DFT results

At the ωB97X-D3(BJ) level, the gas-phase reaction between TiF$_{4}$ and SiHCl yielding the insertion product Ti(SiHClF)F$_{3}$ shows a Ti-F distance (reacting bond in the first reactant) of 1.74 Å, a Ti-F Mayer bond order (reacting bond in the first reactant) of 0.98 and a Hirshfeld charge on the Ti in the first reactant of 0.84 e.